Computed values

When N occupying the oxygen site in amorphous 1:4:1 In-Ga-Zn oxide (at the oxygen site whose three bonds to gallium measured 1.83, 1.92 and 2.15 Å before defect formation) is calculated with HSE06 (relaxed in HSE06) (remark: a learned potential made the glass; not checked against measurements, and a related check on crystals missed; one site in one model), the trap depth Ec − Et (0/−1) is 1.34 eV and the trap level Et − Ev (0/−1) is 1.67 eV.
We ran HISS on N occupying the oxygen site in amorphous 2:1:1 In-Ga-Zn oxide (O site with d(O–Ga) = 1.87 Å and d(O–In) = 2.10, 2.25 Å in the defect-free cell) (remark: a learned potential made the glass; not checked against measurements, and a related check on crystals missed; a single hole may be bound too weakly; one site in one model) and found that its trap depth Ec − Et (+1/0) is 1.03 eV, its trap depth Ec − Et (0/−1) is 0.89 eV, its trap level Et − Ev (+1/0) is 2.24 eV and its trap level Et − Ev (0/−1) is 2.37 eV.
When N_O in low-density a-InGaZnO4 (4.75 g/cm³) (O site originally coordinated by two Ga at 1.83 and 1.85 Å and one Zn at 1.90 Å) is calculated with HSE06 (remark: a learned potential made the glass; not checked against measurements, and a related check on crystals missed; a single hole may be bound too weakly; one site in one model), the trap depth Ec − Et (0/−1) is 0.33 eV and the trap level Et − Ev (0/−1) is 2.27 eV.
When oxygen interstitial (O_i) in amorphous Ga2O3 (site where the 0 charge state forms a peroxide anion, each O coordinated to two Ga, at 1.97 and 2.01 Å for one O and 1.88 and 2.12 Å for the other) is calculated with DD-PBE0 (remark: a learned potential made the glass; not checked against measurements, and a related check on crystals missed; a single hole may be bound too weakly; one site in one model), the trap depth Ec − Et (0/−1) is 1.89 eV, the trap depth Ec − Et (−1/−2) is 2.88 eV, the trap level Et − Ev (0/−1) is 3.09 eV and the trap level Et − Ev (−1/−2) is 2.10 eV.
We ran r²SCAN on self-trapped holes (a peroxide at charge +2) in amorphous In-Ga-Zn oxide (In:Ga:Zn = 1:3:6) (on atoms within a few Å of an O site at the top of the valence band, originally bonded to Zn at 1.93 Å, Zn at 2.02 Å, Zn at 2.03 Å, Zn at 2.13 Å) (remark: a learned potential made the glass; not checked against measurements, and a related check on crystals missed; a single hole may be bound too weakly; one site in one model; includes a lasting rearrangement of the glass; a lower form of another sort isn't counted) and found that its trap depth Ec − Et (+2/+1) is 1.18 eV and its trap level Et − Ev (+2/+1) is 0.28 eV.
We ran DD-PBE0 on self-trapped holes (a peroxide at charge +2) in amorphous Ga-Zn oxide (Ga:Zn = 1:2) (on atoms within a few Å of an O site at the top of the valence band, originally bonded to Ga at 1.82 Å, Zn at 1.90 Å, Zn at 1.92 Å) (remark: a learned potential made the glass; not checked against measurements, and a related check on crystals missed; one site in one model) and found that its trap depth Ec − Et (+2/0) is 2.44 eV and its trap level Et − Ev (+2/0) is 1.54 eV.
We ran HISS on O interstitial in amorphous In-Ga-Zn-O (In:Ga:Zn = 3:1:1) (at a site where it relaxes in charge state 0 to a peroxide ion, with O–In bonds of 2.26, 2.29 and 2.31 Å on one O and 2.27 and 2.28 Å on the other) (remark: a learned potential made the glass; not checked against measurements, and a related check on crystals missed; one site in one model) and found that its trap depth Ec − Et (0/−2) is 0.55 eV and its trap level Et − Ev (0/−2) is 2.35 eV.
We ran r²SCAN on H interstitial in amorphous In-Ga-Zn-O (In:Ga:Zn = 10:1:1) (S7 (177-atom structural model)) (remark: a learned potential made the glass; not checked against measurements; the RPA puts such levels lower in energy; the trap may ionise in a larger cell) and found that its Ec − E(+1/-1), lowest-energy site for each charge state is -0.83 eV.
When Cl occupying the oxygen site in amorphous 1:1:2 In-Ga-Zn oxide (oxygen site, original nearest neighbors: Ga 1.88 Å, Zn 2.02 Å, Zn 2.07 Å, Zn 2.08 Å) is calculated with HSE06 (relaxed in HSE06) (remark: a learned potential made the glass; not checked against measurements; one site in one model; may include the glass's own relaxation), the trap depth Ec − Et (+1/−1) is -1.09 eV.
We ran r²SCAN on one F atom replacing one O atom in amorphous In-Ga oxide (In:Ga atomic ratio 3:1) (site: O, original bond lengths: O–Ga 1.89 and 1.98 Å, O–In 2.15 and 2.45 Å) (remark: a learned potential made the glass; not checked against measurements; one site in one model; in a larger cell the conduction band may take its electrons) and found that its trap depth Ec − Et (+1/−1) is -1.71 eV.
When O interstitial in amorphous Ga-Zn-O (Ga:Zn = 5:1) (at a site where it rests at charge 0 as a peroxide ion, with O bonded to Ga at 1.94 Å, Ga at 2.27 Å, and O bonded to Ga at 1.92 Å, Zn at 2.25 Å, Ga at 2.32 Å) is calculated with DD-PBE0 (remark: a learned potential made the glass; not checked against measurements, and a related check on crystals missed; one site in one model), the trap depth Ec − Et (0/−2) is 2.44 eV and the trap level Et − Ev (0/−2) is 2.24 eV.
We ran HSE06 (relaxed in HSE06) on N occupying the oxygen site in amorphous 2:1:3 In-Ga-Zn oxide (site: O, original bond lengths: O–Zn 1.98 and 2.08 Å, O–In 2.17 and 2.22 Å) (remark: a learned potential made the glass; not checked against measurements, and a related check on crystals missed; the RPA puts such levels lower in energy; one site in one model) and found that its trap depth Ec − Et (+1/−1) is 0.84 eV.
We ran DD-PBE0 on one N atom replacing one O atom in amorphous In-Zn oxide (In:Zn atomic ratio 1:1) (O site with d(O–Zn) = 1.96 Å and d(O–In) = 2.02, 2.14 Å in the defect-free cell) (remark: a learned potential made the glass; not checked against measurements, and a related check on crystals missed; one site in one model) and found that its trap depth Ec − Et (+1/−1) is 0.60 eV and its trap level Et − Ev (+1/−1) is 2.16 eV.
When an O-O dimer formed by self-trapped holes (peroxide, defect charge +2) in an amorphous oxide with cation ratio In:Ga:Zn = 3:2:1 (located within a few Å of an O atom contributing to the VBM, whose bonds were originally 1.90 Å to Zn and 2.08 and 2.10 Å to In) is calculated with DD-PBE0 (remark: a learned potential made the glass; not checked against measurements, and a related check on crystals missed; one site in one model), the trap depth Ec − Et (+2/0) is 1.77 eV and the trap level Et − Ev (+2/0) is 1.51 eV.
We ran HSE06 on O interstitial in amorphous In-Ga-Zn-O (In:Ga:Zn = 2:3:1) (at a site where it rests at charge 0 as a peroxide ion, with O bonded to Ga at 1.93 Å, In at 2.18 Å, In at 2.41 Å, and O bonded to Ga at 2.04 Å, Ga at 2.25 Å) (remark: a learned potential made the glass; not checked against measurements, and a related check on crystals missed; the RPA puts such levels lower in energy; one site in one model) and found that its trap depth Ec − Et (0/−2) is 1.20 eV.
We ran HSE06 on one F atom replacing one O atom in amorphous Ga-Zn oxide (Ga:Zn atomic ratio 1:5) (O site, first-shell Zn at 1.82, 2.05, 2.12 and 2.18 Å in the undefected cell) (remark: a learned potential made the glass; not checked against measurements; one site in one model) and found that its trap depth Ec − Et (+1/−1) is -0.16 eV.